CCSD(T)//ωB97X-D3(BJ) run on gaseous Mo(allyl)(CO)2, name: (allyl)dicarbonylmolybdenum (remark: not checked against measurements) finished: negative-ion vertical detachment energy = 2.24 eV